vacancy-ordered double perovskite Cs2PdI6
functional: DFT-PBEsol
remark: without LO-TO splitting
top zone-centre optical mode: 201 cm-1

NbZrTiO6 (P3m1)
functional: DFT-PBE
cell parameter a: 3.557 angstrom
lattice constant c: 8.541 angstrom
ρ: 5.819 g/cm3
average nearest-neighbor distance: 2.110 angstrom

YRu2P2 (I4/mmm), -2% uniaxial strain along [001]
functional: DFT (r2SCAN)
mean transverse strain ε_trans: 0.405 %

Te-I, (0001)-plane biaxial strain: +2%
functional: PET-MAD-S 1.6+D3(BJ) (machine-learned potential)
softest optical mode frequency at q = 0 (negative if unstable): 87.45 cm-1

orthorhombic Li2SiO3 (Cmc21), (001) in-plane biaxial strain of -3.6%, no out-of-plane cell relaxation
functional: rev-vdW-DF2
CBM effective mass: 0.56 m₀

Hg4S2SeTe (P3m1), P3m1 order with 30% unlike pairs
functional: Stillinger-Weber (force field)
atomic volume: 27.7 Å³/atom

tetragonal ordered Mg0.5Zn0.5O (P4/mmm), (001)-plane biaxial strain: -0.75%
functional: DFT-PBEsol
softest optical mode frequency at q = 0 (negative if unstable): 188.2 cm-1
average electronic part of the relative permittivity: 4.250
directionally averaged long-wavelength refractive index: 2.061
Δn (n_e − n_o): 0.010

FePt2Ni9 (P4/mmm), +1% biaxial strain in the (110) plane
functional: DFT-PBEsol
strain along the (110) plane normal: -0.709 %